orthorhombic Na3PS4 (Pmn21) | HSE06 | formation energy -0.9 eV per atom
orthorhombic Hf3NbCN3 (Amm2), -0.5% biaxial strain in the (001) plane | HSE06 | volume 11 Å³ per atom